Calculated properties

YSnVS5 (space group P21/m, #11) was studied in r2SCAN+rVV10, where its largest atomic moment equals 1.75 μB, its magnetisation equals 0.00 T, its size of the spin polarisation at Fermi level equals 0.00 % and its lead of parallel spins over the best other order equals -9 meV per magnetic atom.

FePd2 (space group I4/mmm, #139) was studied in PBEsol+DMFT at 600 K with a fixed double counting, where its magnetic ions' share of the states at the poorer edge of the gap by DMFT, taken as 0 if there is no gap or a wide band sets it equals 0.00 % and its mean lasting moment of the Fe atoms by DMFT equals 2.93 μB.

Within r2SCAN+rVV10, BiCuInSe4 (space group P63/mmc) is found to have a formation energy of -0.4 eV/atom.

Ti2RuO (space group P4/mmm) was studied in DFT (r2SCAN), where its volume equals 13 Å³/atom.